Calculated properties

clean Ru(0001), reaction [C4H11O3P]* + Ru(dmbd)(CO)3 → [C4H11O3P]Ru(dmbd)(CO)2* + CO (Ru(dmbd)(CO)3 = tricarbonyl(2,3-dimethylbutadiene)ruthenium) at a full inhibitor layer of butylphosphonic acid (bound by BuPO3H2 → PC4H10O3* + ½ H2; 5.7 per nm²), supercell area of 1.57 nm² / r2SCAN+rVV10 (remark: not checked against measurements; from a constrained structure, not a true saddle; the reference layer relaxed to a lower form) / transition-state energy (relative to the separated reactants): 6.52 eV / activation barrier (from the adsorbed state): 7.01 eV
amorphous SiO2 with 4.1 OH per nm², reaction O-H* + Ru(acac)2(CO)2 → O-Ru(acac)(CO)2* + Hacac (Ru(acac)2(CO)2 = bis(acetylacetonato)dicarbonylruthenium) at a full inhibitor layer of acetic acid (bound by AcOH + OH* → C2H3O2* + H2O; 3.4 per nm²), 1.45 nm² cell / rev-vdW-DF2//r2SCAN+rVV10 (remark: not checked against measurements; from a constrained structure, not a true saddle; one patch of a glass that a learned potential made; other bonds change too; the slab has a lower form) / transition-state energy (relative to the separated reactants): 1.38 eV / shift of the transition-state energy by the inhibitor (inhibited less uninhibited surface, each at its best site): 1.51 eV
(0001) face of beta-Si₃N₄ bearing 6.0 fluorine atoms and 6.0 NH groups per square nanometer, etch step (*N)2SiF2 + HF(g) → (*N)SiF3 + *NH (HF breaking the Si-N back bond; once the site has reacted with 1 HF; the site also has a dative bond to *NH2), in-plane cell area of 1.50 nm² / HSE06-D3(BJ)//r2SCAN+rVV10 with a ωB97M-V cluster correction (remark: r2SCAN+rVV10 missed its lab check on barriers) / transition-state energy (relative to the separated reactants): 0.73 eV
clean W(110), reaction Mo(NtBu)2(NMe2)2 → Mo(NtBu)2(NMe2)* + NMe2* (Mo(NtBu)2(NMe2)2 = bis(tert-butylimido)bis(dimethylamido)molybdenum) at a full inhibitor layer of butanethiol (bound by BuSH → C4H9* + S* + ½ H2; 2.7 per nm²), supercell area of 1.48 nm² / r2SCAN+rVV10 (remark: not checked against measurements; an unconfirmed saddle; the inhibitors move aside, over an unknown barrier) / transition-state energy (relative to the separated reactants): 0.90 eV / activation barrier (from the adsorbed state): 1.78 eV / shift of the transition-state energy by the inhibitor (inhibited less uninhibited surface, each at its best site): 6.34 eV
amorphous HfO₂ with 6.7 OH/nm², reaction O-H* + HfI4 → O-HfI3* + HI at a full inhibitor layer of butanethiol (bound by BuSH + OH* → C4H9S* + H2O; 3.3 per nm²), less one molecule per cell,, supercell area of 1.19 nm² / optB88-vdW//r2SCAN+rVV10 (remark: not checked against measurements; an unconfirmed saddle; one patch of a glass that a learned potential made) / transition-state energy (relative to the separated reactants): -0.94 eV / activation barrier (from the adsorbed state): 0.65 eV / shift of the transition-state energy by the inhibitor (inhibited less uninhibited surface, each at its best site): 1.04 eV
glassy Al₂O₃, reaction Al-O + H2 → Al-H + H-O of one molecule with one Al-O bond, at a typical 1.83 Å bond making Al–O–Al angles of 98° and 107°, target Al bonded to 5 O, leaving O to 3 Al / r2SCAN+rVV10 (remark: barely checked against measurements; a learned potential made the glass; probably about 0.2 eV too low, to judge by coupled cluster on molecules; the search is unsure in glasses with a metal) / transition-state energy (relative to the free gas and the empty glass): 2.59 eV